Calculated properties

| Formula | Space group | System | Functional | Remark | Result | experiment |
|---|---|---|---|---|---|---|
| V4W | I4/m | - | DFT-PBEsol | - | bulk modulus 219 GPa | - |
| C4Cl3CoO4Ge | R3 | at 0.5 GPa | r²SCAN+rVV10 | - | volume 17.9 Å³ per atom | - |
| MnOs6Al5 | Cmmm | - | DFT-PBEsol | - | volume 13.3 Å³ per atom | - |
| Hf2MoTiO8 | C222 | - | DFT-r2SCAN | - | net moment 0.17 μB per atom | - |
| MnFe3Si4 | R3 | -0.8% biaxial strain in the (0001) plane | PBEsol+DMFT | - | calculated band gap 0.00 eV | - |
| Ba2Cu2Cd2Te5 | C2/m | - | SevenNet-0 (machine-learned potential) | - | volume 32.7 Å³ per atom | - |
| Ni3AuZn | C2/c | - | DFT-r2SCAN | - | mean distance from the Ni site to its 12 nearest neighbours 2.589 Å | - |
| MnCo4In5 | P4/mmm | - | DFT-r2SCAN | doubtful: it includes the strain energy of another functional's geometry | energy of formation 0.16 eV per atom | - |
| KYIn2Cl6 | R3 | - | DFT (LDA) | doubtful: it includes the strain energy of another functional's geometry | energy of formation -1.75 eV per atom | - |
| Mg2YSbO6 | R3 | +3.6% shear strain between [0001] and [1-100] | HSEsol | - | calculated smallest direct gap 5.435 eV | - |
| Ba2SnTiO6 | Fm-3m | - | PET-MAD-S 1.6 (machine-learned potential) | - | volume 13.4 Å³ per atom | - |
| U2Mn3Si | P63/mmc | - | PBEsol+SOC | doubtful | calculated band gap 0.00 eV | - |
| Ga4Al3P2As5 | Imm2 | - | DFT-HSE06 | - | longest distance from P to its first shell of neighbours 2.395 Å | - |
| TaWSSe3 | P-3m1 | at 8 GPa | r²SCAN+D3(BJ) | - | volume 18.4 Å³ per atom | - |
| tungsten(IV) selenide (WSe2) | R-3m | - | rev-vdW-DF2 | - | density 9.360 g/cm³; mean distance to the nearest neighbour 2.563 Å; lattice constant a 3.281 Å; lattice constant c 39.03 Å; mean distance from the W site to its 6 nearest neighbours 2.563 Å | WSe2 (2H, P63/mmc): density = 9.4 g/cm³ |
| In5B2P5As2 | Imm2 | - | DFT-r2SCAN | - | energy of formation -0.05 eV per atom | - |
| MgMn2Hg2Te5 | Cm | spins ferromagnetic | AM05 | - | largest spin moment on one atom 4.639 μB | - |
| Sc5Ag4Cd | P4/mmm | on the lattice of Sc5Ag4In | DFT-r2SCAN | - | calculated band gap 0.00 eV | - |
| SnGe5Se5Te | P3m1 | - | DFT-r2SCAN | - | lattice constant a 4.011 Å; lattice constant c 21.60 Å; density 5.541 g/cm³; mean distance to the nearest neighbour 2.696 Å | - |
| MgHf4N5 | I4/m | +1.5% uniaxial strain along [001], other dimensions held | DFT-r2SCAN | - | density of states within about 0.2 eV of the Fermi level 0.204 states/eV per atom; uniaxial stress, positive in tension 8.101 GPa | - |
| SrLaO4 | C2/m | C2/m order with 54% unlike pairs | DFT-PBEsol | - | energy of formation -2.39 eV per atom | - |
| YSc2As3 | I4/mmm | - | DFT-PBEsol | - | volume 21.3 Å³ per atom | - |
| In3Te2 | R-3m | at 3 GPa | DFT-r2SCAN | - | change in volume -7.021 % | - |
| elemental silicon (Si) | C2/m | +3.6% biaxial strain in the (010) plane | GW (G₀W₀@PBE) | - | calculated smallest direct gap 1.471 eV | unstrained Si (phase not stated): smallest direct gap = 3.4 eV (4 K) |
| La2Zr2S7 | Fd-3m | - | DFT-r2SCAN | - | volume 24.9 Å³ per atom | - |
| CrFe2Ni5 | I4/mmm | - | DFT-PBEsol | doubtful | energy of formation -0.02 eV per atom | - |
| SrGeSb2O8 | C2/m | - | LAK | - | volume 14.5 Å³ per atom | - |
| Fe6TlGe | P4/mmm | - | DFT-r2SCAN | - | energy of formation 0.16 eV per atom | - |
| Nb2WSi3C6 | P3m1 | -2% uniaxial strain along [1-100] | DFT-r2SCAN | - | lattice constant a 3.142 Å; lattice constant c 16.46 Å; density 6.129 g/cm³; mean distance to the nearest neighbour 1.943 Å; shortest distance from Si to its first shell of neighbours 1.896 Å; longest distance from Si to its first shell of neighbours 1.927 Å | - |
| Cd4Zn2S3Te3 | Cm | +0.5% biaxial strain in the (001) plane | DFT-HSE06 | - | calculated band gap 1.02 eV | - |
| Au2AgSn4 | R-3m | - | r²SCAN+SOC | - | volume 23.9 Å³ per atom | - |
| Cd5OTe4 | I-4m2 | - | DFT-PBEsol | - | calculated smallest direct gap 0.391 eV | - |